DFT results

NaTlCa₂F₈ (space group Pmmm, No. 47)
functional: r2SCAN with spin–orbit coupling
magnitude of the valence-band spin splitting: 0.00 meV
linear-in-k valence-band spin-splitting parameter: 0.00 eV Å
spin-orbit-induced spin splitting in the conduction band: 0.00 meV
conduction-band spin-splitting coefficient α: 0.00 eV Å

LiBaUN₃ (space group P2₁/m, No. 11)
functional: r2SCAN with spin–orbit coupling
magnitude of the valence-band spin splitting: 0.00 meV
linear-in-k valence-band spin-splitting parameter: 0.00 eV Å
spin-orbit-induced spin splitting in the conduction band: 0.00 meV
conduction-band spin-splitting coefficient α: 0.00 eV Å